DFT results

Q: What does DFT-PBEsol give for Ir6TaHf (space group Fm-3m, cubic)?
A: The polycrystalline longitudinal sound velocity is 5.345 km s⁻¹, the isotropic aggregate VS is 3.086 km s⁻¹ and the θD from the mean sound velocity is 414.9 K.

Q: What does BLYP give for Li_{Cu} in ZnCuPt2 (space group P4/mmm, tetragonal) (substituted fraction x = 1/8)?
A: The electronic DOS in a window of about ±0.4 eV centered on the Fermi energy is 0.474 states/eV per atom.

Q: What does DFT-HSE06 give for IrZr (space group P21/m, monoclinic)?
A: The electronic DOS in a window of about ±0.4 eV centered on the Fermi energy is 0.317 states/eV per atom.

Task: estimate the DFT-HSE06 result for the (1 0 0) facet of NiMn3 (space group I4/mmm, tetragonal) (d_slab = 3.5 Å) (remark: doubtful).
Answer: electronic DOS in a window of about ±0.2 eV centered on the Fermi energy 0.316 states/eV per atom and electron spin polarization in an energy window around EF -10.30 %